Computed values

3C-SiC (F-43m), Fe on Si's site, 3C polytype, charge -1, spin 5/2, about Td symmetry, nucleus: Si with 4 C at 1.85 to 1.89 Å, 3.08 Å from the atom with the most spin, mean of 12 alike by HSE06 (remark: the isotropic part lacks core polarization) -> weakest principal silicon-29 hyperfine coupling -3.30 MHz, middle principal silicon-29 HFC value by magnitude -3.57 MHz, ²⁹Si principal hyperfine coupling constant of largest magnitude -5.16 MHz
intermediate for Ge-O bond breaking in GeO2 wet etching by aqueous F⁻ (cluster model Ge(OH)3-OGe(OH)3), 1 further explicit water, etchant at 1 mol/L, associative path; at this point: adduct by B3LYP-D4/C-PCM -> Ge–O(leaving group) distance 1.870 Å, Ge-F bond length (entering group) 1.880 Å, ∠(new ligand–central atom–leaving group) 179 °
F-adsorbed Mo(100) (θ = 2.5 F/nm², initially adsorbate-free surface), simulation cell with a 0.79 nm² cross-section parallel to the surface by r2SCAN+rVV10 (remark: r2SCAN+rVV10's magnetism here may be an artefact; this method missed its lab check on level shifts) -> Δφ vs. the unmodified surface 0.42 eV
adsorbate-free Ir(111), band of the symmetric C-H stretch of CH3 bonded to C (the higher in wavenumber of 2 such; one mode per cell) at the reacting site after the step ZnEt2 → ZnEt* + Et*, cell covering 1.0 square nanometres by rev-vdW-DF2 (remark: not checked against measurements; the product may have lower forms) -> I_IR per cell (E ⊥ surface) 3.5 km/mol
vacancy-compensated Y-doped HfO2 (monoclinic, P21/c) with 6.25% Y on cation sites and 1.56% vacancies on O sites, +1% biaxial strain relative to the polar phase's (111) plane, lowest-energy orientation for this phase, one Hf30Y2O63 SQS cell by HSE06 on r2SCAN+rVV10 geometries (remark: not checked against measurements) -> highest occupied energy level vs. that of the ferroelectric Pca2_1 film, aligned on the anions -0.18 eV, anion-aligned conduction band edge, with the polar Pca21 film's conduction band edge as zero -0.14 eV
bare NiAl(110), ordered monolayer of the thiol C11H25NS (R-SH → RS* + ½ H2, R = 11-aminoundecyl) by optB88-vdW on rev-vdW-DF2 geometries (remark: this kind of calculation missed its lab check) -> surface coverage giving the lowest energy per molecule, out of 3.46 and 4.33 3.46 molecules/nm²
zircon-type ZrSiO4, oxygen divacancy, defect charge -1, electron spin 1/2, point symmetry ~C2 by DD-PBE0 on HSE06 geometries (remark: this charge is never the stable one) -> combined contribution of all oxygen atoms to the net spin magnetisation 0.20 electrons, combined contribution of all silicon atoms to the net spin magnetisation 0.03 electrons, combined contribution of all zirconium atoms to the net spin magnetisation 0.77 electrons
Ga DB backed by three N atoms near the interface of SiO2 with the polar faces of GaN, 0.7 Å into the GaN from interface 1, the Ga face, (0001), of GaN against SiO2, total charge 0, reaction: among the atoms of Ga-F + H2O, a step that breaks Ga-F, Ga-O and Ga-O and forms Ga-O, Ga-O and Ga-F by HISS + transition-state theory with a kT/h prefactor (remark: one path at one site in one model; a more direct path may be much lower; not checked against measurements) -> common logarithm of the forward rate per second at 125 °C 9.5, common logarithm of the forward rate per second at 400 °C 11.1, log10 of the reverse rate in s⁻¹ at 125 °C -9.4, log10 of the reverse rate in s⁻¹ at 400 °C 0.0
V_C near the nitrided SiO2/4H-SiC interface on the polar faces, 1.3 Å into the 4H-SiC from interface 1, the Si face, (0001), of 4H-SiC against nitrided SiO2, at a site bonded to 4 Si by HSE06 (remark: one site in one model; the defect moves or rebonds away from this site; this method missed its lab check; includes rebonding) -> ε_vert(+1 → 0) − E_VBM of 4H-SiC 2.72 eV, structural relaxation energy after vertical charging, q = +1 to q = 0 0.82 eV, ε_vert(0 → +1) − E_VBM of 4H-SiC 0.64 eV, structural relaxation energy after vertical charging, q = 0 to q = +1 1.26 eV, configuration-coordinate difference ΔQ between the +1 and 0 charge states 11.5 amu^½ Å
B at the Σ13 (320)[001] symmetric tilt grain boundary in fcc Cu, most energetically favourable interstice, solute density of one atom per 0.69 nm² by r2SCAN (remark: this method missed its lab check) -> ΔE_seg from a bulk Cu interstitial site (negative = attractive) -1.58 eV
diamond cubic silicon (No. 227), Cu interstitial, charge 0, 1 unpaired e⁻, defect conc. 1E20/cm³ by HSE06 (partly with r2SCAN force constants) + T-matrix and Boltzmann transport (remark: the same calculation in r2SCAN missed its lab check; leaves out scattering by the defect's spin or reorientation) -> mean phonon-defect scattering rate τ⁻¹ at 1 THz from the force-constant perturbation V_K alone 0.033 ns⁻¹, mean phonon-defect scattering rate τ⁻¹ at 1.5 THz from the force-constant perturbation V_K alone 0.18 ns⁻¹, mean phonon-defect scattering rate τ⁻¹ at 2 THz from the force-constant perturbation V_K alone 0.71 ns⁻¹, mean phonon-defect scattering rate τ⁻¹ at 3 THz from the force-constant perturbation V_K alone 16 ns⁻¹, mean phonon-defect scattering rate τ⁻¹ at 4 THz from the force-constant perturbation V_K alone 59 ns⁻¹, mean phonon-defect scattering rate τ⁻¹ at 6 THz from the force-constant perturbation V_K alone 19 ns⁻¹
reaction Ru(chd)(CO)3* → Ru(chd)(CO)2* + CO* on Ru(10-15) precovered with 5.9 CO per nm², 1.69 nm² cell, chd: 1,3-cyclohexadiene by rev-vdW-DF2 (remark: this method missed its lab check on clean surfaces' barriers) -> reaction barrier measured from the adsorbed reactant 0.12 eV
layered hexagonal GaN alloyed with Sr and Hf (12.5% and 12.5% of the cation sublattice, respectively), flat layers imposed, zero external stress, random alloy modelled by one Ga36Sr6Hf6N48 SQS by r2SCAN+rVV10 (remark: not checked against measurements) -> E − E_wz 327.5 meV per formula unit
isolated slab with 6 metal-atom layers built from bulk ferroelectric Pca21 Hf0.5Zr0.5O2 in the (010) orientation, polar axis c, Hf and Zr in alternate planes, 2×1 cell, bare, doped with 2 N for O and 1 O vacancy per 53 Å² cell, dopants in the second cation layer by r2SCAN+rVV10 (remark: not checked against measurements) -> average bond-vector change from doping in cation layer 1, counting from the doped side 0.28 Å, average bond-vector change from doping in cation layer 2, counting from the doped side 0.75 Å, average bond-vector change from doping in cation layer 3, counting from the doped side 0.71 Å, average bond-vector change from doping in cation layer 4, counting from the doped side 0.11 Å, average bond-vector change from doping in cation layer 5, counting from the doped side 0.04 Å, average bond-vector change from doping in cation layer 6, counting from the doped side 0.02 Å
amorphous Si-O-C network in which 9% of the atoms are C and none are H (model stoichiometry Si42C10O64), reaction Si-C + HCl → Si-Cl + H-C of one molecule with one Si-C bond, one 1.97 Å bond chosen for a low-energy saddle point, first shell 2 O + 2 C around the attacked Si and 4 Si around the leaving C, whose remaining bonds make angles of 84°, 104° and 129° with that bond by r2SCAN+rVV10 (remark: the glass is a bond-switching model) -> ZPE correction to the energy of the reactant complex (relative to the isolated molecule and pristine glass) 0.05 eV, ZPE correction to the TS energy (relative to the gas-phase molecule and the empty glass) -0.01 eV, zero-point energy correction to the reaction energy (relative to the free gas and the empty glass) 0.16 eV
C-type yttrium oxide, Hf dopant on an Y site complexed with a H interstitial, charge -1, spin 1/2, on the Y site with 6 O at a mean 2.28 Å, about C1 symmetry, nucleus: Y with 6 O at 2.27 to 2.36 Å, 3.81 Å from the atom with the most spin by DD-PBE0 on HSE06 geometries (remark: hardly checked against measurements for such a metal; the orbital term is left out, and may be large; the isotropic part lacks core polarization) -> ⁸⁹Y Fermi contact coupling a_iso -30.7 MHz, ⁸⁹Y dipolar hyperfine coupling constant T (A∥ = A_iso + 2T) -1.53 MHz